Computed values

Calculations on an O vacancy–NH complex near the amorphous SiO2/amorphous InGaZnO4 interface (model 2) (0.5 angstroms inside the InGaZnO4 (amorphous) from interface 1) with HSE06 (remark: one site in one model; includes a wider rearrangement of the stack; a lower structure may be missing; the passivant doesn't stay bonded at the defect; an unsure charge correction; not checked against measurements) yield a NH binding energy Eb (free-radical reference, EF at the a-InGaZnO4 VBM, positive = bound) of 7.33 eV.

Calculations on an O vacancy complexed with NH near the m-HfO2(001)/a-SiO2 heterointerface (distance to interface 1 = 0.2 Å, in m-HfO2) with HISS (remark: one site in one model; the defect moves or rebonds away from this site; not checked against measurements) yield an EB vs. free NH radical, positive if bound, constant charge +2 of -0.45 eV, a binding energy (positive if bound) relative to a free NH radical (Fermi level at the VBM of monoclinic HfO2) of -0.45 eV and a binding energy (positive if bound) relative to a free NH radical (Fermi level at mid-gap of monoclinic HfO2) of 2.95 eV.

Calculations on an O vacancy with added NH near the interface of nitrided SiO2 on the polar faces of 4H-SiC (depth 0.9 Å in the nitrided amorphous SiO2 from interface 1 with the Si-face (0001) 4H-SiC) with HISS (remark: one site in one model; the passivant doesn't stay bonded at the defect; includes a wider rearrangement of the stack; not checked against measurements) yield an EB vs. free NH radical, positive if bound, constant charge 0 of 6.67 eV and a binding energy (positive if bound) relative to a free NH radical (Fermi level at mid-gap of 4H-SiC) of 6.67 eV.